With LAK on r2SCAN geometries, we obtain for an O atom (bonded to 2 Ga and 1 Zn; 3.58 Å from the defect) at an O vacancy holding one H (charge +1; as H on metal; the missing O was bonded to 2 Ga and 1 Zn; nearest metals Ga at 1.8 Å, Ga at 2.1 Å, Ga at 3.2 Å, Zn at 3.4 Å and Zn at 3.4 Å) in amorphous mixed oxide of indium, gallium and zinc in the atomic proportions 1:1:2 (remark: such values missed their lab check; a learned potential made the glass; includes a lasting rearrangement of the glass) an oxygen-17 quadrupolar coupling C_Q of 6.50 MHz.

Calculations on a complex of a C-on-O substitution and a N-on-O substitution in sapphire (Al2O3) (charge 0, spin 1/2, about C1 symmetry, nucleus: N with 1 C at 1.54 Å and 3 Al at 1.84 to 1.95 Å, part of the defect, 1.54 Å from the atom with the most spin) with hybrid DFT (HSE06) yield a ¹⁴N Fermi contact hyperfine constant of 0.88 MHz, a ¹⁴N dipolar HFCC A_dip (A∥ = A_iso + 2A_dip) of 4.86 MHz, a ¹⁴N nuclear quadrupole coupling constant of 4.13 MHz, an electric field gradient asymmetry parameter of 0.51, an atomic spin population (Voronoi partitioning) of 0.079 electrons and an integrated s spin density inside the atomic PAW sphere of 0.001 electrons.

With HSE06 on r2SCAN geometries, we obtain for an In atom (bonded to 6 O; 3.72 Å from the defect) at interstitial H (charge -1; as H on metal; nearest metals Ga at 1.8 Å, In at 1.9 Å, Ga at 2.8 Å, In at 3.1 Å and In at 3.3 Å) in amorphous In-Ga-Zn oxide (In:Ga:Zn = 2:2:1) (remark: such values missed their lab check, which had only other elements; a learned potential made the glass; usually not the lowest form at this charge) a C_Q(¹¹⁵In) of -195 MHz.

With ωB97X-D3(BJ), we obtain for gaseous AsBr3 (name: arsenic tribromide) a ZPVE of 0.079 eV.

With DLPNO-CCSD(T)/CBS//B3LYP-D4 plus ωB97M-V/SMD solvation with no outer waters and a literature proton hydration energy, we obtain for the aqueous acid–base equilibrium [Ge(C2H4NO2)(OH)3(H2O)] ⇌ H⁺ + [Ge(C2H4NO2)(OH)4]⁻ (ligand, in any protonation state: glycinate) (remark: the same calculation in ωB97M-V/SMD missed its lab check; the method's mean absolute error on like measurements is 4.4 log units) an acidity constant pK_a at 25 °C of 6.7.

With PBEsol ΔSCF on r2SCAN geometries, we obtain for an added O atom (bonded to 2 Hf at 2.02 to 2.10 Å and 1 Ti at 2.07 Å; 2.1 Å into the monoclinic HfO2(010) from the electrode's outer plane) at interstitial O (2.1 Å into the monoclinic HfO2(010) from the electrode's outer plane) in a stack of monoclinic HfO2(010) slab contacted on both sides by TiN(001) (remark: atoms' shifts narrowly missed their lab check; one small model of the interface; the stack has a lower, rebuilt form; includes a wider rearrangement of the stack; atoms move off their sites; the oxide's binding energies are probably too high) an O 1s core-electron binding energy (CEBE) from the Fermi level, with one-line calibration to experiment of 530.59 eV.

Calculations on a substrate-free Hf0.5Zr0.5O2 film 6 cation layers thick, cut parallel to the (110) plane of the tetragonal P42/nmc crystal (alternating Hf/Zr planes, coverage of 2 O_ads (peroxo) per 26 Å² per side, indexed to a 3.6 × 3.6 × 5.2 Å cell) with one-shot HSE06 on r2SCAN+rVV10 orbitals and geometries (remark: not checked against measurements; it may have no barrier to the lower form; only metastable) yield a surface energy γ (mean of both faces, relative to the crystal and free O2 at 0 K) of 2.15 J/m2, a relative energy ΔE taking the bulk m-phase (P21/c) and isolated O2 at 0 K as zero of 711.4 meV per cation, a peroxide formation energy per added O, referenced to the clean slab and O2 (negative = exothermic) of 0.273 eV and an ionisation potential shift relative to the clean slab (measured from the bulk valence band maximum, averaged over the two faces) of 1.42 eV.

Calculations on the reaction TiCl4(g) + Si2H6(g) → Ti(SiH3)Cl3(g) + SiH3Cl(g) with ωB97X-D3(BJ) yield an interatomic distance R(Ti-Si) of the newly created bond in the first product of 2.51 angstrom, a BO_Mayer(Ti–Si) of the new bond in product 1 of 0.97, a Hirshfeld atomic charge of titanium in product 1 of 0.35 e, an interatomic distance R(Si-Cl) of the newly created bond in the second product of 2.05 angstrom, a Mayer bond order of the new Si-Cl bond in the second product of 1.13 and a charge on the silicon centre in the second product by Hirshfeld partitioning of 0.34 e.

Calculations on the band of the symmetric Ru-O stretch of O bonded to three Ru (one mode per cell) at the reacting site after the step MoO2Cl2 → MoOCl2* + O* on pristine Ru(0001) (1.0 nm² supercell) with r2SCAN+rVV10 (remark: the product may have lower forms) yield an average length of the stretching bonds of 1.987 angstrom and an axial component of the bond's Cartesian interatomic force constant of 9.9 eV/Å².

With harmonic transition-state theory on optB88-vdW//rev-vdW-DF2, we obtain for the reaction CHNCH* → HCN* + CH* on Al/Co-terminated CoAl(110) (remark: the same calculation in rev-vdW-DF2 missed its lab check on barriers) a log10(k_1/s⁻¹), forward step, T = 200 °C of 8.1, a log10(k_1/s⁻¹), forward step, T = 300 °C of 9.1, a log10(k_1/s⁻¹), forward step, T = 400 °C of 9.8 and a common logarithm of the rate constant of the back reaction in s⁻¹ per site, at 300 °C and unit coverages of -2.9.

With ωB97X-D3(BJ), we obtain for gaseous ZrS2 (name: zirconium disulfide) a net Hirshfeld charge on the Zr atom of 0.80 e and a net charge on each S atom from Hirshfeld population analysis of -0.40 e.

With r2SCAN+rVV10, we obtain for antipolar orthorhombic (Pbca) ZrO2 with La on 6.25% of the cation sites and compensating vacancies on 1.56% of the O sites, with the dopants filling adjacent cation planes in turn, normal to the polar phase's c axis (stress-free, Zr30La2O63 cell) (remark: not checked against measurements) a pseudocubic lattice parameter, shortest axis of 5.067 angstrom, an intermediate pseudo-cubic cell parameter of 5.119 angstrom and a long-axis lattice parameter of the pseudocubic cell of 5.281 angstrom.